DFT results

Mo$_6$AlPt in Pm-3, #200, periodic 1/1 multilayer by r²SCAN → density of states within about 0.4 eV of the Fermi level 0.691 states/eV per atom
Mo2B3 in Cmcm by r2SCAN+SOC → density of states within about 0.4 eV of the Fermi level 0.406 states/eV per atom